Compound, Space group, Theory, Mean imaginary relative permittivity ε″ due to interband transitions in the 800–2500 nm range, "Volume-normalized absorption cross-section of a small spherical particle in water, averaged over λ = 700–1350 nm [μm² per μm³]", "Volume-normalized absorption cross-section of a small spherical particle in water, averaged over λ = 400–700 nm [μm² per μm³]"
TiWC2, R-3m, r2SCAN, 45.4, 5.7, 16.2
LuNiCu4, F-43m, r2SCAN, 39.5, 4.9, 22.4